DFT results

Calculations on Ag2HgSiSTe3 in Cm with GGA-PBEsol yield a mean bond length between the Ag site and its 4 nearest neighbours of 2.688 Å.